DFT results

| formula | symmetry | system | method | result |
|---|---|---|---|---|
| rhombohedral FrPbF₃ | R3c | Bi atom occupying a Pb lattice site (BiPb), 1/6 substitution | DFT-r2SCAN | net spin magnetisation per cell 1 Bohr magnetons; maximum spin magnetic moment on a single atom 0.375 Bohr magnetons |
| monoclinic Na₂AgCl₃ | C2/m | Zn atom occupying an Ag lattice site (ZnAg), 1/5 substitution | evGW0@r²SCAN | calculated largest spacing between adjacent energy levels near the Fermi level 2.151 eV; calculated gap between the highest occupied and lowest unoccupied levels 2.101 eV |